First-principles data

Task: estimate the strained cells' levels (r²SCAN, without spin-orbit coupling) result for ScGa(BO3)2 (R-3).
Answer: CBM deformation potential E_def 4.5 eV

Q: What does AMSET without the carriers' screening of phonons (r²SCAN's bands fitted to HSE06's, with spin-orbit coupling) give for TlBiSe2 (R-3m)?
A: The n-type carrier mobility at 600 K computed with AMSET is 92 cm2/V·s, the AMSET-calculated power factor (PF) at 600 K, maximised over electron concentration is 13.6 μW/(cm K²), the n-type Seebeck coefficient S (10¹⁹ cm⁻³, 600 K, AMSET) is -225 μV K⁻¹, the zT_max (n-type, 600 K, assumed κ_lat) is 0.43, the electron mobility μe at 600 K along the second-highest-mobility axis (AMSET) is 101 cm2/V·s and the polar optical phonon scattering rate of electrons in the pure crystal at 600 K is 103.7 per ps.

Q: What does a calculation of effective masses (r²SCAN on HSE06's structure, without spin-orbit coupling) give for xenotime YPO4 (I41/amd)?
A: The magnitude of the exchange splitting of the conduction band edge is 0.00 eV, the energy separation to the next conduction band at the CBM is 0.39 eV, the smallest energy separation to the next band among states near the valence band maximum is 0.07 eV, the minimum eigenvalue of the hole effective-mass tensor is 2.35 m₀, the largest principal effective mass of holes is 8.47 m₀ and the abs(Ev↑ − Ev↓) is 0.00 eV.

Task: estimate the HSE06 result for YAgW2O8 (C2/m).
Answer: formation energy per atom -2.29 eV/atom